Simulation summary

| Compound | Symmetry | System | Method | Remark | Result |
|---|---|---|---|---|---|
| Cr1 N1 Si1 Ti1 (11-20) | R3m | 5.8 Å slab | DFT (PBEsol) | - | density of states N(E) averaged over approximately E_F ± 0.2 eV 0.867 states/eV per atom; spin polarization around the Fermi energy 6.32 %; largest on-site spin moment 1.109 Bohr magnetons |
| Pd8SnAs2 | P-1 | (100) surface, 13.4 Å film | rev-vdW-DF2 | - | density of states N(E) averaged over approximately E_F ± 0.2 eV 0.442 states/eV per atom |
| Mo1 Nb1 S3 Se1 | Pm | 2D form, 1 ML | r2SCAN meta-GGA | - | density of states N(E) averaged over approximately E_F ± 0.2 eV 0.529 states/eV per atom |
| Ag1 Au8 | - | (110) slab, ~12 Å thick ({100} of the parent cubic lattice), outermost Au replaced by Pt | HSE06 hybrid DFT | - | density of states N(E) averaged over approximately E_F ± 0.2 eV 0.363 states/eV per atom |
| In1 La2 Rh2 (100) | P4/mbm | 11.4 Å slab | MS-B86bl | - | density of states N(E) averaged over approximately E_F ± 0.2 eV 0.572 states/eV per atom |
| As1 Ni2 (111) | Fm-3m | 6.2 Å slab | HSEsol | - | density of states N(E) averaged over approximately E_F ± 0.2 eV 0.433 states/eV per atom |
| Cr1 F6 Tl2 | P-3m1 | - | WC | - | density of states N(E) averaged over approximately E_F ± 0.2 eV 0.746 states/eV per atom; spin polarization around the Fermi energy 100 %; largest on-site spin moment 1.905 Bohr magnetons |
| Y2PdAg | P4/mmm | (110) surface, 19.8 Å film | v2-sregTM | doubtful | density of states N(E) averaged over approximately E_F ± 0.2 eV 0.737 states/eV per atom |
| Co1 Ir2 Ru1 (100) | I4/mmm | 7.5 Å slab | vdW-DF2 | - | density of states N(E) averaged over approximately E_F ± 0.2 eV 1.632 states/eV per atom |
| Mg3AgCu2 | P4/mmm | (110) surface, 6.6 Å film | r2SCAN+SOC | doubtful | density of states N(E) averaged over approximately E_F ± 0.2 eV 0.462 states/eV per atom |
| Au5Sn2Sb2 | C2/m | - | HSE06 hybrid DFT | - | density of states N(E) averaged over approximately E_F ± 0.2 eV 0.322 states/eV per atom |
| Ba3 Ca1 Sr2 | Cmmm | - | rMS-RPBEl | - | density of states N(E) averaged over approximately E_F ± 0.2 eV 1.423 states/eV per atom |
| CaNiSi2 | P63/mmc | (11-20) surface, 9.6 Å film | HISS | - | density of states N(E) averaged over approximately E_F ± 0.2 eV 0.282 states/eV per atom |
| Au1 Cu1 Zn2 (100) | Pmmn | 8.8 Å slab | r2SCAN meta-GGA | doubtful | density of states N(E) averaged over approximately E_F ± 0.2 eV 0.375 states/eV per atom |
| Au8 Pt1 | I4/mmm | - | DFT (PBEsol) | - | density of states N(E) averaged over approximately E_F ± 0.2 eV 0.302 states/eV per atom; Voigt–Reuss–Hill shear modulus 29.05 GPa; Hill-averaged Young's modulus 82.84 GPa; single-crystal elastic constant C11 228.9 GPa; single-crystal elastic constant C12 152.2 GPa; single-crystal elastic constant C13 175.6 GPa |
| Co2Pt2Cu | Imm2 | (010) surface, 5.4 Å film | DFT (PBEsol) | - | density of states N(E) averaged over approximately E_F ± 0.2 eV 1.201 states/eV per atom; spin polarization around the Fermi energy -54.87 %; largest on-site spin moment 1.981 Bohr magnetons |